Calculated properties

Formula, Space group, System, Functional, Remark, Result
boron interstitial close to the SiO2/Si3N4 interface, -, "1.1 Å into the amorphous Si3N4 from interface 2, bonded to 1 N + 2 O at charge +3, bonded to 1 N + 1 O + 1 Si at charge -1", HISS, one site in one model; a metastable level in HSE06; includes a wider rearrangement of the stack; not converged with the cell's size; the same calculation in HSE06 missed its lab check, 0/-1 CTL referenced to the VBM of amorphous Si3N4 1.81 eV
"In-Ga-Zn oxide (amorphous, 4:1:1 metal atomic ratio)", -, "O atom (bonded to 3 In; to 4 In without the defect; 3.08 Å from the defect) at an O vacancy holding one H (charge -1; as H on metal; the missing O was bonded to 2 In, 1 Ga and 1 Zn; nearest metals In at 1.7 Å, Ga at 1.8 Å, Zn at 2.3 Å, In at 2.5 Å and Zn at 3.8 Å)", LAK on r²SCAN geometries, "such values missed their lab check; a learned potential made the glass; metals trap two of the electrons, and in HSE06 such forms are almost never as stable as charge +1", ¹⁷O quadrupole coupling constant (C_Q) 1.61 MHz
GaN(0001) surface with 75% of the surface Ga sites terminated by NH2 and 25% by NH3, -, "band of the wag of NH2 bonded to Ga (mixed with the torsion of NH3 bonded to Ga; torsion of NH2 bonded to Ga; the 3rd highest in wavenumber of 3 such; 2 modes per cell), 1.0 nm² cell", r²SCAN+rVV10, not checked against measurements; the slab has an unscreened polarization field, infrared band strength per cell for out-of-plane polarisation 0.9 km/mol
RhCp(CO)2 adsorbed on Rh(100), -, -, rev-vdW-DF2, "this method missed its lab check on binding energies; an adsorbate's ring lies on the surface, and has nearly left its metal", "ΔG of adsorption at 200 °C and a pressure of 10 Pa, harmonic adsorbate model -2.75 eV; ΔG of adsorption at 300 °C and a pressure of 10 Pa, harmonic adsorbate model -2.44 eV; ΔG of adsorption at 400 °C and a pressure of 10 Pa, harmonic adsorbate model -2.15 eV"
regular C-C bond with an added F atom near the SiO2/polar-face 4H-SiC interface (model 4), -, "1.1 Å into the 4H-SiC from interface 1, the Si face, (0001), of 4H-SiC against SiO2", HSE06, one site in one model; the passivant doesn't stay bonded at the defect; the defect moves or rebonds away from this site; this method missed its lab check, isotropic C-13 hyperfine coupling of the atom with the most spin at charge state 0 179.2 MHz
zinc blende AlN co-doped with 25% Sr and 25% Ge on the cation sites, -, "stress-free, one quasi-random Al24Sr12Ge12N48 cell", r²SCAN+rVV10, -, unit-cell volume per cation site 25.47 Å3
amorphous In-Zn-O with In:Zn = 1:3, -, "O atom (bonded to 4 Zn; 2.80 Å from the defect) at an O vacancy holding one H (charge +1; as H on metal; the missing O was bonded to 1 In and 3 Zn; nearest metals Zn at 1.7 Å, Zn at 2.2 Å, In at 2.2 Å, Zn at 2.5 Å and Zn at 3.2 Å)", LAK on r²SCAN geometries, such values missed their lab check; a learned potential made the glass, ¹⁷O quadrupole coupling constant (C_Q) -2.89 MHz
"Zr/Cu(111) (single adatom, B step, triangular microfacet)", -, -, transition-state theory on PBEsol with r²SCAN+rVV10's prefactor, "the same calculation in r2SCAN+rVV10 missed its lab check on barriers; the adatom is metastable, as it's lower once it enters or rearranges the surface", jump rate per path over the step edge to the lower terrace at 25 °C 5.2e-08 s⁻¹; jump rate per path over the step edge to the lower terrace at 100 °C 0.00043 s⁻¹; jump rate per path over the step edge to the lower terrace at 250 °C 12 s⁻¹; jump rate per path over the step edge to the lower terrace at 400 °C 3600 s⁻¹
reaction Ru(Me-amd)2(CO)2* → Ru(Me-amd)(CO)2* + Me-amd* on Al-terminated RuAl(100) precovered with 13.6 H per nm², -, "1.61 nm² cell, Me-amd: N,N'-dimethylacetamidinate", optB88-vdW//rev-vdW-DF2, "the same calculation in rev-vdW-DF2 missed its lab check on clean surfaces' barriers; the barrier may be far too high, as the path may not begin at the reactant's lowest pose; the clean surface was searched harder than the layer; DFT didn't follow the whole path; the clean surface's value is doubtful; it binds differently on the clean surface", "ETS(covered) − ETS(clean), both relative to the gas phase -1.18 eV"
"Co_4 on the (101) face of α-cristobalite SiO2, single silanol number 4.9 OH/nm²", -, "lowest form found, unreacted with the surface", PBEsol, the same calculation in r2SCAN+rVV10 missed its lab check; may include a change of the surface itself; rests on an intact structure that is metastable against reacting with the surface, energy required to detach a single atom from the cluster onto the bare surface as an isolated adatom 3.18 eV
4H-SiC, -, "chlorine substituting for carbon neighboring vanadium substituting for silicon, 4H polytype, charge 0, spin 1, on the quasi-cubic site of C and the quasi-cubic site of Si, about Cs symmetry, nucleus: V with 4 C at 1.98 to 2.46 Å and 1 Cl at 2.35 Å, part of the defect and with the most spin", DD-PBE0 on HSE06 geometries, not checked against measurements, ⁵¹V nuclear quadrupole coupling constant (NQCC) -4.47 MHz
interstitial H near the Ge(001)/Al2O3 interface, -, "0.9 Å into the amorphous Al2O3 from interface 1, the upper (001) face of Ge against Al2O3, bonded to 1 O at charge +1, bonded to 1 O at charge -1", r2SCAN, "one site in one model; includes a wider rearrangement of the stack; the H stays a proton, with its electrons on the stack's own atoms; the same calculation in HSE06 missed its lab check", effective correlation energy U for defect charge q = 0 -0.40 eV
Ga vacancy plus 2 H near the interface of Al2O3 on GaN(0001), -, "0.8 Å into the GaN from interface 1, the Ga face, (0001), of GaN against Al2O3", TASK, one site in one model; one charge is only metastable; a broken-symmetry spin state; the same calculation in HSE06 missed its lab check, energy of the +1/0 transition level relative to the valence-band edge of GaN -0.43 eV
SiO2 on Si(001) (model 4), -, O atom (bonded to 2 Si at 1.63 to 1.64 Å with an angle of 130°; 2.0 Å from the defect's centre; 2.4 Å into the amorphous SiO2 from the interface) at a Si dangling bond (backed by three O) with added F (charge 0; 4.0 Å into the amorphous SiO2 from the interface) in a stack, r²SCAN ΔSCF on HSE06 geometries, atoms' shifts narrowly missed their lab check; one small model of the interface, O 1s core-level shift with respect to the mean binding energy in the interior of a-SiO2 without the defect -0.14 eV
reaction Si3H8* → SiH3SiH2* + SiH3* on Ni-terminated δ-Ni2Si(100) (axes b < a < c) precovered with 5.7 Cl per nm², -, 1.05 nm² cell, harmonic transition-state theory on rev-vdW-DF2, "this method missed its lab check on clean surfaces' barriers; the layer rearranges into a higher form than its reference, and a lower one may exist; an adsorbate has partly split; only an estimate, as no saddle converged", "common logarithm of the rate constant of the back reaction in s⁻¹ per site, at 300 °C and unit coverages -6.4"
F-43m AlAs containing 6.8×10²⁰ cm⁻³ of Si_As defects (3.12% of As sites), -, "periodic array of neutral dopants, at the undoped r2SCAN lattice, no spin-orbit coupling", r2SCAN, the same calculation in HSE06 missed its lab check, "rigid-band m*_opt of the dopant-free host at matched hole concentration 0.552 m₀; unscreened ħω_p (undoped host, rigid bands, same hole concentration) 1.31 eV"
HfF4(100), -, "ligand transfer F* + SiCl4 → Cl* + SiFCl3, which hands Cl to a top Hf atom (originally bonded to 6 F; already with 2 Cl in place of as many F), 1.52 nm² cell", HSE06-D3(BJ)//r²SCAN+rVV10, r2SCAN+rVV10 missed its lab check on barriers; other bonds change too, "activation energy of the reverse reaction, measured from the adsorbed products 1.39 eV"
atomic H adsorbed on Ru(10-15) precovered with 8.9 NH per nm², -, 1.35 nm² cell, rev-vdW-DF2, -, q_Bader(ads) -0.25 e; ΔΦ (after minus before adsorption) 0.02 eV; highest adsorbate normal-mode frequency (harmonic approximation) 1363 cm-1
LiF(100), -, "ligand transfer F* + SiF2Cl2 → Cl* + SiF3Cl, which hands Cl to a top Li atom (originally bonded to 5 F), 1.18 nm² cell", rev-vdW-DF2//r²SCAN+rVV10, r2SCAN+rVV10 missed its lab check on barriers; a lower path may exist, "activation energy from the adsorbed state 0.88 eV; TS energy relative to separated reactants 0.60 eV; activation energy of the reverse reaction, measured from the adsorbed products 0.93 eV; overall energy barrier, desorption included (largest energy rise from any state to any later state) 0.88 eV"
"thermal ALD of TiSi2 on Si-terminated C49-TiSi2(021) (axes a < c < b) using Ti(CH3)Cl3, Si2Cl6 and H2 dosed in that order", -, "doses: 10 Pa for 2 s then 100 Pa for 10 s then 100 Pa for 10 s, with 5 s purges", a mean-field microkinetic model on RPBE//rev-vdW-DF2 (worse than guessing on published processes), "this model missed its lab check; the model has no sink for the precursor's carbon, so any that stays limits growth; no growth of TiSi2; that may be false, as this functional puts deposition too far uphill", net Si growth per cycle at 100 °C 0.00 atoms/nm²; net Ti growth per cycle at 100 °C 0.00 atoms/nm²; net Si growth per cycle at 200 °C 0.00 atoms/nm²; net Ti growth per cycle at 200 °C 0.00 atoms/nm²; net Si growth per cycle at 300 °C 0.00 atoms/nm²; net Ti growth per cycle at 300 °C 0.00 atoms/nm²
freestanding WS2 monolayer with adsorbed WCl5, -, "coverage 0.72 per nm², intact", r²SCAN+rVV10, -, "E_def,surf 0.00 eV; molecular deformation energy on adsorption 0.00 eV; interaction energy of the deformed adsorbate and surface -0.47 eV; Ec^nl contribution to E_ads -0.36 eV; ΔZPE of adsorption 0.01 eV; harmonic wavenumber of the highest-frequency adsorbate mode 421 cm-1"
"In-Ga-Zn oxide (amorphous, 1:2:1 metal atomic ratio)", -, "O atom (bonded to 2 In and 1 Ga; 2.97 Å from the defect) at interstitial H (charge -1; as a hydroxyl; nearest metals Ga at 2.4 Å, Ga at 2.5 Å, In at 3.1 Å, Ga at 3.3 Å and Ga at 3.3 Å)", r2SCAN, "such values missed their lab check; a learned potential made the glass; metals trap two of the electrons, and in HSE06 such forms are almost never as stable as charge +1; includes a lasting rearrangement of the glass", ¹⁷O quadrupole coupling constant (C_Q) 5.37 MHz; electric field gradient asymmetry parameter 0.48
inward diffusion of P on Mo/Si-terminated MoSi2 (110) (tetragonal), -, "1.9 P atoms/nm², from its most stable site on the surface to that 2.15 to 4.3 Å deep", RPBE on rescaled rev-vdW-DF2 geometries, not checked against measurements; a lower route may have been missed; the saddle leads to a state with a displaced host atom, zero-point-exclusive overall barrier height 6.86 eV
reaction Ir(CH2CHCHCH2)(Cp)* + O* → Ir(CH2CHCCH2)(Cp)* + OH* on Ir(211) precovered with 7.7 O per nm², -, 1.82 nm² cell, rev-vdW-DF2, this method missed its lab check on clean surfaces' barriers, activation energy relative to the separately adsorbed reactants 1.23 eV
amorphous Ga-Zn-O with Ga:Zn = 2:1, -, "Zn atom (bonded to 5 O; to 6 O without the defect; 3.00 Å from the defect) at interstitial H (charge -1; as H on metal; nearest metals Ga at 1.7 Å, Zn at 1.8 Å, Ga at 2.2 Å, Zn at 3.0 Å and Ga at 3.1 Å)", r2SCAN, "not checked against measurements; a learned potential made the glass; usually not the lowest form at this charge; without the cell's charged background, about 0.2 eV higher per unit of positive charge; with the core hole its sign may differ", Zn 1s BE shift (initial state only) vs. mean Zn BE of the defect-free film -0.07 eV; initial-state chemical shift of the Zn 1s XPS binding energy from the same atom's defect-free value -0.09 eV
polar orthorhombic HfO2, #29, "(Al_Hf–N_O) defect complex, charge -1, spin 1/2, on the O site with 3 Hf at a mean 2.10 Å, about C1 symmetry, nucleus: O with 3 Hf at 2.02 to 2.10 Å, 2.9 Å from the atom with the most spin", HSE06, the electron may be partly the host's own, ¹⁷O hyperfine coupling (Axx + Ayy + Azz)/3 -7.25 MHz; anisotropic ¹⁷O hyperfine coupling constant b (A∥ = a + 2b) -2.72 MHz; Voronoi atomic spin population ρ 0.016 electrons; s contribution to the site's PAW-sphere spin magnetisation 0.001 electrons; site-projected net spin of p character (PAW sphere) 0.012 electrons
rutile SnO2, -, "Ca_Sn center, charge +1, spin 3/2, about Cs symmetry, nucleus: Sn with 6 O at 2.00 to 2.13 Å, 2.13 Å from the atom with the most spin", r²SCAN on HSE06 geometries, the ground state is unsure, Voronoi atomic spin population ρ -0.007 electrons
clean Pd(111) surface, -, "surface Pd atom (bonded to 9 Pd, and to 2 C of the adsorbate; 0.1 Å above the adsorbate-free surface's top heavy atom; one of 2 alike) beside intact adsorbed pyridine, coverage 0.95 per nm²", r²SCAN ΔSCF on r²SCAN+rVV10 geometries, "its lab check passed, but had no case like this", "BE(Pd 3d5/2) relative to the Fermi edge with single-line experimental calibration 335.73 eV; binding energy offset of the palladium 3d5/2 photoemission peak from the substrate's own peak 0.65 eV; Pd 3d5/2 CLS in the initial-state approximation, relative to the substrate peak 0.31 eV; final-state contribution to the Pd 3d5/2 core-level shift relative to the substrate peak 0.34 eV"
cubic Ta, #229, "iodine atoms randomly occupying tantalum lattice sites, 6.0 per 100 lattice sites", PBEsol, -, d_min(I–I) 3.25 Å; minimum I–Ta nearest-neighbor distance 2.72 Å; d_min(Ta–Ta) 2.69 Å
amorphous InGaZnO4 of low density (5.53 g/cm³), -, "Zn atom (bonded to 5 O; 3.35 Å from the defect) at an O vacancy with one H 2.2 Å away (charge -1; as H on metal; the missing O was bonded to 2 In and 1 Ga; the metals nearest to the vacant site are In at 1.4 Å, In at 1.9 Å, Ga at 2.9 Å, Zn at 3.0 Å and Ga at 3.1 Å)", HSE06 on r²SCAN geometries, "such values missed their lab check; a learned potential made the glass; it may ionize in a larger cell; metals trap two of the electrons, and in HSE06 such forms are almost never as stable as charge +1", zinc-67 quadrupolar coupling C_Q -15.6 MHz
SiHI2 adsorbed at 4.0 N(CH3)2 nm⁻² precoverage on the Si-terminated tetragonal WSi2(112) surface, -, 1.24 nm² cell, RPBE//rev-vdW-DF2, the same calculation in rev-vdW-DF2 missed its lab check on clean surfaces; an adsorbed state may be short-lived, ΔΔE_ads vs. clean surface (positive = weaker binding) 2.00 eV
cubic IrAl, #221, "lithium diffusion via vacancies, on Ir's site, paired with a vacancy of Ir", r2SCAN, not checked against measurements; the ideal crystal is unstable in this method; may not be converged with the cell's size, "vacancy–solute binding energy, positive for attraction -0.16 eV"